DFT results

| Crystal | Symmetry | System | Method | Remark | Work function Φ [eV] |
|---|---|---|---|---|---|
| Ir-Pt-Ni-Al compound IrPtNi₂Al₄ | I4mm | (100)-oriented surface, 8.1 Å thick layer | HSE06 hybrid DFT | - | 5.0 |
| yttrium tungsten carbide YWC₂ | Pnma | (110)-oriented surface, 4.3 Å thick layer | GGA-PBEsol | - | 3.8 |
| SrRhGe3 | I4mm | (100) surface, 8.8 Å film | HSE06 hybrid DFT | - | 3.8 |
| Pd-Au-Sn compound Pd₄Au₃Sn₂ | C2/m | (010)-oriented surface, 4.1 Å thick layer | GGA-PBEsol | - | 4.9 |
| platinum telluride Pt₈Te | I4/mmm | (001)-oriented surface, 7.9 Å thick layer | mBEEF | - | 5.6 |
| chromium palladium arsenide CrPdAs | Pnma | (001)-oriented surface, 15.1 Å thick layer | vdW-DF | - | 4.3 |
| WMoC | Pca21 | (100) surface, 6.0 Å film | r2SCAN meta-GGA | - | 4.2 |
| Hf-Pt-Cu compound HfPt₂Cu | I4/mmm | (100)-oriented surface, 7.9 Å thick layer | GGA-PBEsol | - | 4.7 |
| Hf₂ZrC₂N(112̄0) surface | P3̄m1 | 8.1 Å thick layer | HSE06 hybrid DFT | - | 3.2 |
| calcium scandium selenide CaScSe₂ | P4/nmm | (100)-oriented surface, 4.0 Å thick layer | GGA-PBEsol | - | 2.7 |
| nickel antimonide Ni₈Sb | I4/mmm | (101)-oriented surface, 12.9 Å thick layer | GAM | doubtful | 4.4 |
| titanium ruthenium germanide Ti₄Ru₅Ge | P4/mmm | (101)-oriented surface, 11.9 Å thick layer | v2-sregTM | - | 3.8 |